Calculated properties

compound & space group & case & functional & remark & Huang-Rhys parameter for charge state 0, from the relaxed geometry of charge state +1 \\
\hline
Si2N2O & Cmc21 & F on O's site, net spin 0 μB at charge +1 and 1 μB at charge 0 & HSE06 & one charge is never the lowest (negative U); one vibration describes it poorly; from an extrapolated curve; such values missed their lab check & 77 \\